Computed values

Cu-for-Si substitution at the B20 CoSi(001)//O-terminated α-quartz SiO2(0001) coincidence interface (areal solute density 1/1.54 nm⁻², commensurate 8:7 surface cells, θ = 0°, ε(SiO2) = 2.9%, 1.8%) was studied in DFT-r2SCAN (remark: not checked against measurements; an idealized interface, with no sites tried inside the SiO2; the partner has distorted; r2SCAN probably overstates its magnetism; the host has moments that may be an artifact; the interface was relaxed in a higher electronic state), where its segregation energy from a substitutional site in bulk CoSi (negative if bound) (most stable site) equals -0.96 eV.